Calculated properties

r²SCAN predicts that tetragonal Sc8GeAs5 (I-4) has a N(E) within ~0.4 eV of EF of 0.859 states/eV per atom.
PBEsol+DMFT predicts that Zr_Hf (10-fold site) in tetragonal Hf4Ni3P8 (P-4m2) (25% Zr) has a highest long-lived on-site d-electron moment in the paramagnetic (PM) phase of 0.053 μ_B and a highest instantaneous on-site magnetic moment of the d electrons of 0.979 μ_B.
SOGGA predicts that tetragonal LaYPd6 (P4/mmm) has a N(E) within ~0.4 eV of EF of 0.495 states/eV per atom.
BEEF-vdW gives Mn_i× in monoclinic Mn2SnS6 (C2/m) (27-atom cell) a net magnetic moment of the simulation cell (spin only) of 21 μ_B and a maximum site-projected spin moment of 4.068 μ_B.
GGA-PBEsol predicts that tetragonal Hf2CrN3 (I4/mmm) has an E_f of -1.4 eV per atom.
GGA-PBEsol predicts that a neutral Pd vacancy (next to 10 Cu and 2 Pd) in Pd3Cu5 (Cmmm) (32-atom cell) has a N(E) within ~0.4 eV of EF of 0.516 states/eV per atom.
mBEEF gives V_Al× (site 2 of 4) in monoclinic ordered Sc0.25Ga0.125Al0.625N (Cm) (64-atom cell, from the pure elements) (remark: doubtful: it includes the strain energy of another functional's geometry) a defect formation energy of 9.4 eV.
GGA-PBEsol predicts that BaCu2Ge (C2/m) has a N(E) within ~0.4 eV of EF of 0.437 states/eV per atom.
r²SCAN predicts that Br_Te in tetragonal CuCo2Te4 (I4_1/amd) (1 in 16) has a lattice parameter a of 7.572 Å, a lattice parameter c of 10.69 Å, an average nearest-neighbor distance at the 4-coordinate dopant site of 2.569 Å and a change in average atomic volume of -0.019 %.
r²SCAN gives a rhombohedral Sr2P(11-20) slab (R-3m) (8.9 Å film) a specific surface energy of 0.6 J/m^2.
TM predicts that V_Sb× (site 4 of 5) in triclinic In3Ga4As2Sb5 (P1) (28-atom cell, from the pure elements) (remark: doubtful: it includes the strain energy of another functional's geometry) has a defect formation energy of 2.4 eV.
GGA-PBEsol predicts that a rhombohedral Ir3Pt(11-20) slab (R-3m) (8.2 Å film) has an E_vac − EF of 5.2 eV.